DFT results

At the r2SCAN+D3(BJ) level, the (100) surface of VAlO3 (P21/m) (14.7 Å film) (remark: not the ground state) shows an EA of 4.14 eV.
At the TM level, a slab cut parallel to the (112̄0) plane of BiNaRbTl (roughly 11 angstroms thick, using the ordered phase's crystallographic axes, outermost sodium atoms replaced by indium) shows an EA of 3.07 eV.
At the DFT (LDA) level, a two-dimensional structure of Ga₄S₂SeTe (remark: doubtful) shows an EA of 4.25 eV.
According to HSEsol, the (112̄0) face of Cd₂MgSTe₂ (#156) (4.4 Å thick) has an EA of 3.25 eV.